Crystal	Space group	Theory	Result
monoclinic InScN2	C2/m	PBE	lowest ω_opt(Γ) (< 0 if imaginary) 118.7 cm⁻¹; ⟨ε∞⟩ 9.719
Ge2TeSe	Pmc21	rev-vdW-DF2	lowest ω_opt(Γ) (< 0 if imaginary) 20.76 cm⁻¹
rhombohedral NiMnS2	R-3m	LDA	lowest ω_opt(Γ) (< 0 if imaginary) 97.90 cm⁻¹
monoclinic Ca3SrO4	C2/m	PBEsol	lowest ω_opt(Γ) (< 0 if imaginary) 139.0 cm⁻¹
monoclinic ZrHfCo4Si4	C2/m	PET-OMat-S (machine-learned potential)	lowest ω_opt(Γ) (< 0 if imaginary) 97.35 cm⁻¹
rhombohedral MoSiC2	R3m	PBE	lowest ω_opt(Γ) (< 0 if imaginary) 138.7 cm⁻¹
hexagonal Pt3Pa	P6_3/mmc	MACE-MPA-0 (machine-learned potential)	lowest ω_opt(Γ) (< 0 if imaginary) 68.38 cm⁻¹
tetragonal ZrHfN2	P4/mmm	PBEsol	lowest ω_opt(Γ) (< 0 if imaginary) 177.4 cm⁻¹